* Rb2IBrF2 (Cmcm): N12 θD from elastic constants 135.2 K
* tetragonal V4GaPb (P4/mmm, no. 123): vdW-DF-cx calculated bandgap energy 0.00 eV
* rhombohedral ordered Sn0.1Ge0.3Si0.6 (R3m, no. 160), -1.2% isotropic strain within the (0001) plane: LDA average volume per atom 21.5 Å3/atom
* monoclinic In2Sn (C2/m, no. 12): r2SCAN average volume per atom 26.7 Å3/atom